Calculated properties

Crystal & Space group & System & Functional & Calculated minimum direct energy gap [eV] \\
\hline
brownmillerite In$_2$O$_5$Sr$_2$ & - & +1.6% [100] uniaxial strain & HSE06@PBE & 2.234 \\
rhombohedral SSeZn$_2$ & R3m & +1.6% [0001] uniaxial strain & revPBE & 1.565 \\
hexagonal BaI$_2$ (barium iodide) & P$\bar{6}$2m & - & HSE06@PBE & 3.947 \\
trigonal Cd$_5$S$_3$Se$_3$Zn & P3m1 & under biaxial strain of -0.5% in the (0001) plane & LDA & 0.517 \\
tetragonal PbZnO$_2$ (lead zinc oxide) & P4/nmm & - & PBE0 & 2.937 \\
BC2N & P2221 & +2% uniaxial strain along [001] & mBJ & 3.420 \\
orthorhombic BrI$_2$PbRb & Pmmm & at 1.5 GPa, starting from Pmmm & r2SCAN+D3(BJ) & 2.578 \\
cubic Pb$_2$V$_2$O$_7$ (lead vanadium oxide) & Fd$\bar{3}$m & fixed Pb$_2$Nb$_2$O$_7$ cell & PBE & 0.259 \\
monoclinic Al$_6$SSe$_3$Te$_2$ & Cm & - & HSE06@PBE & 1.893 \\
rhombohedral AsS$_3$Tl$_3$ & R3m & strained +4.5% in shear between [0001] and [11$\bar{2}$0] & GW (G₀W₀@PBE) & 1.270 \\
trigonal Mo$_2$S$_5$Se$_3$W$_2$ & P3m1 & - & GFN1-xTB (tight binding) & 0.677 \\
HfS$_2$Se$_2$Sn & - & two-dimensional structure & HSE06 & 0.973 \\